{"formula": "reaction 1/3 [CuI]3(g) + 1/8 Si2H6(g) → Cu(s) + 1/4 SiI4(g) + 3/8 H2(g)", "xc": "RPBE//rev-vdW-DF2", "remark": "this method missed its lab check, putting depositions too far uphill", "electronic reaction energy ΔEr [eV]": -0.23, "ΔG_rxn (200 °C, each gas at 1 bar) [eV]": -0.22, "ΔG_rxn (300 °C, each gas at 1 bar) [eV]": -0.22, "ΔG_rxn (400 °C, each gas at 1 bar) [eV]": -0.21}
{"formula": "α-Al₂O₃", "sg": "R3̄c, no. 167", "case": "complex of a Ge-for-Al substitution and a Hf-for-Al substitution, charge +1, spin 1/2, about C3 symmetry, nucleus: Al with 6 O at 1.83 to 2.05 Å, 2.92 Å from the atom with the most spin, mean of 3 alike", "xc": "HSE06", "remark": "this charge is never the stable one; the sign means little, as η is near 1", "e²qQ/h of ²⁷Al [MHz]": 3.42, "asymmetry parameter of the electric-field-gradient (EFG) tensor": 0.97}
{"formula": "amorphous Si3N4 with 4.3 NH2 and 4.3 NH per nm²", "case": "etch step (*N)3Si(NH2) + HF(g) + HF(g) → (*N)3SiF + HF(g) + NH3(g) (HF replacing NH2, with a second HF as the proton's relay), site with one Si atom initially bonded to four N atoms (1.73, 1.73, 1.79, 1.79 Å), 1.16 nm² surface cell", "xc": "transition-state theory on r²SCAN+rVV10", "remark": "this method missed its lab check on barriers; a higher saddle may lie on the way; its edge-sharing tetrahedra may be unusually reactive; one patch of a glass that a learned potential made; one site of one small amorphous model; the saddle covers only a later part of the step; the surface is metastable, as it has a lower form", "log10 k (k in s⁻¹) at 25 °C, starting from the adsorbed state": -1.0, "log10 k (k in s⁻¹) at 250 °C, starting from the adsorbed state": 4.7, "log10 k (k in s⁻¹) at 600 °C, starting from the adsorbed state": 7.7}
{"formula": "Zn2SnO4", "sg": "P4122", "case": "Ir on Sn's site", "xc": "HSE06", "free-to-bound emission linewidth at 300 K (electron capture in charge state +1) [eV]": 0.57}
{"formula": "the gas-phase protolysis GaHF2 + H2 → GaH2F + HF", "xc": "ωB97M-V//ωB97X-D3(BJ)", "heat of reaction ΔH at 298 K [kJ mol⁻¹]": 75.4, "Gibbs free energy change for the reaction at 100 °C and 1 bar [kJ mol⁻¹]": 68.6, "Gibbs free energy change for the reaction at 200 °C and 1 bar [kJ mol⁻¹]": 67.0, "Gibbs free energy change for the reaction at 300 °C and 1 bar [kJ mol⁻¹]": 65.6, "Gibbs free energy change for the reaction at 400 °C and 1 bar [kJ mol⁻¹]": 64.3}
{"formula": "Au(111) (clean surface)", "case": "ordered monolayer of the phosphonic acid C18H39O3P (R-PO(OH)2 → RPO3* + H2, R = octadecyl), packing density 4.58 molecules/nm², 1 per supercell", "xc": "rev-vdW-DF2", "remark": "without the herringbone reconstruction", "number of gauche defects in the chains [per cell]": 0, "average number of bonds to the surface [per molecule]": 3, "mean bond length between adsorbate O and surface Au [Å]": 2.14}
{"formula": "Si₃H₈* on Si-terminated TaSi₂(101̄2) precovered by CH₃O* at 7.9 nm⁻²", "case": "surface cell area 1.53 nm²", "xc": "r²SCAN+rVV10//rev-vdW-DF2", "remark": "the same calculation in rev-vdW-DF2 missed its lab check on clean surfaces; the surface itself rearranges; the layer rearranges into a lower form than its reference; an adsorbed state may be short-lived; it may split as it lands; the layer has a lower arrangement that the search missed; the search may have missed a lower arrangement of the layer; may include a further rebuilding of the surface; the clean surface was searched harder than the layer; it binds differently on the clean surface", "adsorption energy relative to that on the clean surface (positive = destabilized) [eV]": 0.85}
{"formula": "H loss from adsorbed Ni(CH₂CHCH₂)₂ to give Ni(CH₂CHCH₂)(CH₂CHCH)* and H* on the Ni/Si termination of NiSi(111) after preadsorption of 2.6 N(CH₃)₂/nm²", "case": "surface cell area 1.16 nm²", "xc": "optB88-vdW//rev-vdW-DF2", "remark": "the same calculation in rev-vdW-DF2 missed its lab check on clean surfaces' barriers; the layer rearranges into a higher form than its reference, and a lower one may exist", "Ea from the adsorbed reactant [eV]": 0.84}